Computed values

Calculations on the aqueous cleavage of the Si-H bond of Si(OSiH3)(SiH3)(OH)-H (a cluster model of silicon with oxygen) by HF (3 additional explicit H₂O, etchant at 1 mol L⁻¹, alternative pathway (associative) rather than the lowest found) with ωB97M-V/SMD//B3LYP-D4 (remark: this method missed its lab check) yield a maximum Gibbs energy rise from the reactants or any minimum to a later transition state at 25 °C of 69.9 kJ/mol. Calculations on the aqueous oxidation of the Ge-Si bond of GeH(SiH3)2-SiH3 (a cluster model of SiGe) by HO2⁻ (3 further explicit waters, etchant at 1 mol/L, multistep oxidation) with ωB97M-V/SMD//B3LYP-D4 (remark: this method missed its lab check; ωB97M-V's barriers for Ge and SiGe are far above those from measured etch rates) yield a maximum Gibbs energy rise from the reactants or any minimum to a later transition state at 25 °C of 40.8 kJ/mol, a log10 of the Eyring rate constant per bond (s⁻¹) at 25 °C and 1 M etchant of 5.7 and a log_10 of the second-order transition-state theory rate constant per bond in M⁻¹ s⁻¹ (25 °C, dilute limit) of 5.7. Calculations on the Si–N bond-breaking reaction between NH2O⁻ and a cluster mimicking silicon nitride (Si(OH)3-NH2) under aqueous conditions (1 M etchant, 3 more waters treated explicitly, associative channel) with ωB97M-V/C-PCM//B3LYP-D4 (remark: this method missed its lab check; ωB97M-V's Si-N barriers are far below those from measured etch rates) yield a maximum Gibbs energy rise from the reactants or any minimum to a later transition state at 25 °C of 42.1 kJ/mol and a log10 of the Eyring rate constant per bond (s⁻¹) at 25 °C and 1 M etchant of 5.4. Calculations on the aqueous cleavage of the Ge-O bond of Ge(OH)3-OSiH3 (a cluster model of SiGe's oxide) by H2O2 (keeping its O-O bond) (3 further explicit waters, etchant at 1 mol/L, an alternative to the lowest path found, associative path) with DLPNO-CCSD(T)/CBS//B3LYP-D4 plus ωB97M-V/SMD solvation (remark: this method missed its lab check) yield a maximum Gibbs energy rise from the reactants or any minimum to a later transition state at 25 °C of 91.9 kJ/mol. Calculations on the aqueous oxidation of the Si-H bond of Si(OSiH3)3-H (a cluster model of silicon's native oxide) by H2O2 (3 extra explicit H2O, [etchant] = 1 M, multistep oxidation pathway) with ωB97M-V/SMD//B3LYP-D4 (remark: this method missed its lab check) yield a maximum Gibbs energy rise from the reactants or any minimum to a later transition state at 25 °C of 128.8 kJ/mol, a log10 of the Eyring rate constant per bond (s⁻¹) at 25 °C and 1 M etchant of -9.8 and a log_10 of the second-order transition-state theory rate constant per bond in M⁻¹ s⁻¹ (25 °C, dilute limit) of -9.8. With ωB97M-V/C-PCM//B3LYP-D4, we obtain for the aqueous cleavage of the Si-O bond of Si(OSiH3)2(CH3)-OSiH3 (a cluster model of a low-k organosilicate) by NH2OH (by its O) (1 M etchant, 3 more waters treated explicitly, associative channel) (remark: this method missed its lab check) a maximum Gibbs energy rise from the reactants or any minimum to a later transition state at 25 °C of 101.6 kJ/mol and a log10 of the Eyring rate constant per bond (s⁻¹) at 25 °C and 1 M etchant of -5.0. With ωB97M-V/C-PCM//B3LYP-D4, we obtain for the solution-phase oxidation by HO2⁻ of the Ge–Si linkage in GeH(SiH3)(OH)–SiH3 (a cluster mimicking SiGe, with water as solvent) (3 extra explicit H2O, [etchant] = 1 M, multistep oxidation, not the lowest path found) (remark: this method missed its lab check; the vibrations don't confirm a saddle; ωB97M-V's barriers for Ge and SiGe are far above those from measured etch rates) a maximum Gibbs energy rise from the reactants or any minimum to a later transition state at 25 °C of 35.9 kJ/mol. Calculations on the splitting of Si(OSiH3)2F-OSiH3 (model cluster for SiO2) at its Si–O bond by aqueous HF with two etchant molecules taking part (1 M pre-complexed etchant, +3 explicit H2O, associative route) with LC-ωPBE-D3(BJ)/SMD//B3LYP-D4 (remark: this method missed its lab check) yield a maximum Gibbs energy rise from the reactants or any minimum to a later transition state at 25 °C of 63.5 kJ/mol and a log10(k_Eyring/s⁻¹) per bond at 25 °C with 1 mol/L pre-associated etchant of 1.7.